DFT results

We ran DFT-r2SCAN on the (301) CuAu6Zn2 surface (P4_2/mnm, tetragonal) and found that its surface formation energy is 0.9 J m-2. When the (001) surface of Ru2Si (Pnma) is calculated with DFT-r2SCAN, the surface formation energy is 2.5 J m-2.